{"compound": "amorphous AlN on GaN", "method": "dielectric-dependent PBE0", "remark": "a learned potential made the glass", "calculated energy gap of the insulator [eV]": 3.64}
{"compound": "amorphous La0.7Si0.3O1.65 on 4H-SiC", "method": "dielectric-dependent PBE0", "remark": "a learned potential made the glass", "calculated energy gap of the insulator [eV]": 6.04}
{"compound": "Y2Zn2O5/4H-SiC interface", "method": "dielectric-dependent PBE0", "remark": "a learned potential made the glass", "calculated energy gap of the insulator [eV]": 4.54}
{"compound": "amorphous Si0.8Al0.2O1.9 on GaN", "method": "dielectric-dependent PBE0", "remark": "a learned potential made the glass", "calculated energy gap of the insulator [eV]": 8.98}
{"compound": "LaNbO4/GaN interface", "method": "dielectric-dependent PBE0", "remark": "a learned potential made the glass", "calculated energy gap of the insulator [eV]": 5.36}
{"compound": "Hf0.9Be0.1O1.9/GaN interface", "method": "dielectric-dependent PBE0", "remark": "a learned potential made the glass", "calculated energy gap of the insulator [eV]": 6.09}
{"compound": "Al0.9Ge0.1O1.55/GaN interface", "method": "dielectric-dependent PBE0", "remark": "a learned potential made the glass", "calculated energy gap of the insulator [eV]": 7.01}
{"compound": "amorphous Ta0.7Sc0.3O1.6N0.4 on 4H-SiC", "method": "dielectric-dependent PBE0", "remark": "a learned potential made the glass", "calculated energy gap of the insulator [eV]": 4.54}
{"compound": "amorphous Zr0.6Al0.4O1.54N0.17 on GaN", "method": "dielectric-dependent PBE0", "remark": "a learned potential made the glass", "calculated energy gap of the insulator [eV]": 5.55}
{"compound": "amorphous AlLuO3 on GaN", "method": "dielectric-dependent PBE0", "remark": "a learned potential made the glass", "calculated energy gap of the insulator [eV]": 6.40}
{"compound": "amorphous Lu0.9La0.1O1.5 on GaN", "method": "dielectric-dependent PBE0", "remark": "a learned potential made the glass", "calculated energy gap of the insulator [eV]": 5.42}
{"compound": "Al0.8La0.2O1.5/GaN interface", "method": "dielectric-dependent PBE0", "remark": "a learned potential made the glass", "calculated energy gap of the insulator [eV]": 6.72}
{"compound": "Sr2Ta2O7/4H-SiC interface", "method": "dielectric-dependent PBE0", "remark": "a learned potential made the glass", "calculated energy gap of the insulator [eV]": 6.27}
{"compound": "Hf0.8Zr0.2O1.22N0.52/4H-SiC interface", "method": "dielectric-dependent PBE0", "remark": "a learned potential made the glass", "calculated energy gap of the insulator [eV]": 4.32}
{"compound": "Al0.7Er0.3O1.5/4H-SiC interface", "method": "dielectric-dependent PBE0", "remark": "a learned potential made the glass; 4f levels left out", "calculated energy gap of the insulator [eV]": 6.62}
{"compound": "Ba2Y2O5/GaN interface", "method": "dielectric-dependent PBE0", "remark": "a learned potential made the glass", "calculated energy gap of the insulator [eV]": 4.51}